clean GaAs(111)A-2×2, neutral O atom on As's site, 1.66 nm² cell by RPBE//r2SCAN+rVV10 (remark: r2SCAN+rVV10 missed its lab check; includes a rearrangement of the surface) => layer-6-to-layer-2 threefold-site segregation energy, negative if favourable -1.03 eV, segregation energy to the 4th atomic layer from the 6th (negative = energetically favored) -0.03 eV
bare GaAs(111)A-(2×2), neutral Se atom on As's site, 1.66 nm² slab cell by HSE06-D3(BJ)//r2SCAN+rVV10 (remark: r2SCAN+rVV10 missed its lab check; may include the trapping of the dopant's carrier) => layer-6-to-layer-2 threefold-site segregation energy, negative if favourable -0.63 eV